r²SCAN + T-matrix and Boltzmann transport gives interstitial Fe in diamond-cubic Ge (Fd-3m) (neutral, 2 unpaired electrons, 1e20 defects/cm³) (remark: this method missed its lab check; leaves out scattering by the defect's spin or reorientation; sensitive to a small gap between the defect's levels) a lattice contribution to the thermal conductivity at 200 K of 61.4 W/mK, a lattice contribution to the thermal conductivity at 400 K of 32.8 W/mK and a lattice contribution to the thermal conductivity at 600 K of 22.5 W/mK.